Computed values

gas-phase ion-pair formation e⁻ + BH2(NMe2) → BH2⁻ + NMe2⁺ (rearranged) + e⁻; PBE0-D3(BJ)//ωB97X-D3(BJ) (remark: not checked against measurements; a ground state's spin is unsure); thermodynamic threshold energy at 0 K 11.00 eV